DFT results

DFT (PBEsol) gives MgCd₂S₂Te [#156] (remark: doubtful: the gap is so narrow that the bands may be inverted) a reciprocal of the direction-averaged inverse hole effective mass of 0.202 mₑ.

HSE06 hybrid DFT gives MgPb2SnTe2S2 [P2/m] (remark: doubtful: the gap is so narrow that the bands may be inverted) a reciprocal of the direction-averaged inverse hole effective mass of 0.086 mₑ.